With WC, we obtain for ordered ScAs0.5P0.5 in No. 123 (remark: doubtful: it includes the strain energy of another functional's geometry) a mixing energy relative to ScAs and ScP in the Fm-3m structure of 11.35 meV per atom.